DFT results

NaScRuH6 in F-43m by HSE06 → calculated direct gap Eg,dir 3.950 eV, directionally averaged hole effective mass (harmonic mean) 5.238 m_0